Q: What does r²SCAN give for O5SbTa (P4/nmm, #129)?
A: The volume per atom is 14.0 Å³/atom.

Task: estimate the GGA-PBEsol result for hexagonal CdS (-2% strain applied along the [11-20] axis).
Answer: lowest q = 0 optical phonon frequency ν_opt (minus sign if imaginary) 40.01 cm⁻¹, Tr(κ_L)/3 at 300 K 13.00 W/m-K, lattice thermal conductivity perpendicular to the c axis at 300 K 12.74 W/m-K, κ_L along the c axis at 300 K 13.51 W/m-K and lattice thermal conductivity (κ_xx + κ_yy + κ_zz)/3 at 300 K with one isotope per element 13.65 W/m-K
Measurements on unstrained CdS (P63mc) find a thermal conductivity of 0.16 W/(cm K) (283 K). Measurements on unstrained CdS (greenockite, P63mc) find a thermal conductivity of 14 W/(m K) (in the basal plane). Measurements on unstrained CdS (wurtzite, P63mc) find a thermal conductivity of 0.2 W/(cm K), or 20 W/(m K) (along c).